Computed values

According to r2SCAN, the (11-20) face of ordered TiSe0.5S0.5 (P-6m2) (film 11.5 angstroms in thickness) has a surface energy of 1.1 J/m².
At the PBEsol level, the (100) surface of LaRuSi3 (I4mm) (8.5 Å film) (remark: doubtful: it includes the strain energy of another functional's geometry) shows a surface energy of 1.5 J/m².
According to PBE, the (110) surface of Ba2YTaO6 (Fm-3m) (9.0 Å film) has an electron affinity of 3.0 eV.
At the RPBE level, AgCsF6TiTl (F-43m) (remark: doubtful) shows a density of states within about 0.4 eV of the Fermi level of 0.445 states/eV per atom and a spin polarisation near the Fermi level of 81.76 %.
At the optB88-vdW level, the (10-10) face of wurtzite InN (P63mc) (film 15.5 angstroms in thickness) (remark: doubtful: it includes the strain energy of another functional's geometry) shows a surface energy of 1.4 J/m².
At the PBE level, Al4N3P (P-43m) shows a volume of 13 Å³ per atom.
At the r2SCAN+rVV10 level, Sn2ZrTiO6 (R3m) shows a bulk modulus of 127 GPa.
At the PBE level, the (001) surface of TaW2Si6 (Fmmm) (13.8 Å film) shows a surface energy of 2.2 J/m².
At the LDA level, a sheet of TaNbS2Se2 (C2/m) (2 layers) shows a density of states within about 0.2 eV of the Fermi level of 0.519 states/eV per atom.
According to PBEsol+D3(BJ), an atomically thin sheet of ordered HfS1.5Se0.5 (Cm) (3-layer stack) has an electron affinity of 5.3 eV.
According to MACE-MPA-0+D3(BJ) (machine-learned potential), GeN2OSi (Cc) has a volume of 13 Å³ per atom.
According to PBE, CHf2N2Nb (I4mm) has a density of states within about 0.4 eV of the Fermi level of 0.318 states/eV per atom.
According to rSCAN, the (0001) face of lonsdaleite Ge (6.7-Å-thick slab passivated with hydrogen) has an ionization potential of 4.8 eV.
According to PW91, the (10-10) face of CuScSi (P-62m) (film 5.5 angstroms in thickness) has a work function of 2.9 eV.
At the r2SCAN+rVV10 level, P substituting for Ge (site 3 of 5) in SnGe (Imm2) (1 in 15) shows a density of states within about 0.4 eV of the Fermi level of 0.132 states/eV per atom.
At the MS2 level, Sb_Se (site 4 of 4) in ordered Hf0.5Zr0.5Se2 (P-3m1) (doped with 12.5% antimony) shows a theoretical gap between filled and empty levels of 0.000 eV.
According to LDA, an atomically thin sheet of PtS2Te2Zr (Pm) (1-layer-thick film) (remark: doubtful) has a work function of 4.6 eV.
According to LDA, the (11-20) face of CrMnTe2 (P-3m1) (film 8.2 angstroms in thickness) (remark: doubtful: it includes the strain energy of another functional's geometry) has a surface energy of 0.8 J/m².
According to SevenNet-l3i5 (machine-learned potential), Fe2PdPt (Cmmm) has a bulk modulus of 176 GPa.
According to PBE, Bi_Ge in Ge3Hf3N8 (P-6) (site fraction 1/6) has a lattice constant a of 8.606 Å, a lattice constant c of 3.369 Å, a mean distance from the doped site to its 4 nearest neighbours of 2.202 Å and a change in volume per atom of 4.127 %.
Experimentally, the (110) surface of AsIn (F-43m) has an electron affinity of 4.9 eV (single crystal, (110) face, photoelectric threshold minus gap). According to PBE, the (110) face of ZB AsIn (film 10.9 angstroms in thickness) has an electron affinity of 4.3 eV.
According to PBEsol, the (010) surface of SnGe2N4 (P21/m) (6.4 Å film) has a surface energy of 1.8 J/m².
At the PBE level, the (001) face of AlCu (C2/m) (film 4.3 angstroms in thickness) shows a work function of 4.5 eV.
According to PBEsol, the (110) surface of Ba2YNbO6 (Fm-3m) (6.0 Å film) has an electron affinity of 2.6 eV.
According to PBE, GaMgRuZr (F-43m) has a density of states within about 0.2 eV of the Fermi level of 0.618 states/eV per atom and a mean Fermi velocity of 4.369 10⁵ m/s.
According to SevenNet-l3i5 (machine-learned potential), the (110) face of zincblende GaN (film 6.4 angstroms in thickness) has a surface energy of 1.6 J/m².
At the PBE level, GePd3Pt3Si2 (Amm2) (remark: doubtful: it includes the strain energy of another functional's geometry) shows a formation energy of -0.6 eV per atom.
According to HSEsol, a (11-20)-oriented slab of AsGaInN (ca. 7 Å thick, in the ordered crystal's own setting, outermost As sites occupied by Sb) has an ionization potential of 4.8 eV.
At the r2SCAN level, CuNiSb2 (P-3m1) shows a density of states within about 0.2 eV of the Fermi level of 0.357 states/eV per atom and a mean Fermi velocity of 7.716 10⁵ m/s.
At the PBEsol level, Hf3Zr3N4 (Cm) shows a formation energy of -1.5 eV per atom.
According to PBE, the (100) face of As2Mo (C2/m) (film 15.8 angstroms in thickness) has a work function of 4.5 eV.
At the PBEsol level, O6ScSr2V (I4/m) (remark: doubtful) shows a hole mass (harmonic mean over directions) of 1.683 m_e, a shear modulus (Hill average) of 69.66 GPa, a Young's modulus (Hill average) of 183.4 GPa, an elastic constant C44 of 42.54 GPa, a Poisson's ratio (Hill average) of 0.317 and a longitudinal speed of sound in a polycrystal of 7.168 km/s.